Computed values

Compound	System	Functional	Remark	Result
a-Hf$_{0.56}$Al$_{0.35}$Si$_{0.09}$O$_{1.82}$	-	r²SCAN+rVV10	a learned potential made the glass; this method failed its lab check; its conductivities tend to be low	harmonic (Allen-Feldman) thermal conductivity at 100 K 0.352 W/m·K; harmonic (Allen-Feldman) thermal conductivity at 150 K 0.509 W/m·K; harmonic (Allen-Feldman) thermal conductivity at 200 K 0.635 W/m·K; harmonic (Allen-Feldman) thermal conductivity at 250 K 0.731 W/m·K; harmonic (Allen-Feldman) thermal conductivity at 400 K 0.894 W/m·K; harmonic (Allen-Feldman) thermal conductivity at 500 K 0.947 W/m·K
amorphous LaAlO3	As on O's site	HSE06	this method missed its lab check; a learned potential made the glass	standard deviation over sites of the vertical charge transition level above the VBM, charge +1 to 0 0.14 eV; standard deviation over sites of the vertical charge transition level above the VBM, charge 0 to +1 0.26 eV; standard deviation over sites of the vertical charge transition level above the VBM, charge 0 to -1 0.33 eV; standard deviation over sites of the vertical charge transition level above the VBM, charge -1 to 0 0.22 eV
melt-quenched amorphous Si₂₆.₁Al₅.₆La₃.₁O₆₅.₂	-	r2SCAN	a learned potential made the glass	formation energy -3.019 eV/atom
a-Hf$_{0.83}$Sc$_{0.11}$Ta$_{0.06}$O$_{1.98}$	-	r2SCAN	a learned potential made the glass	static k value 20.933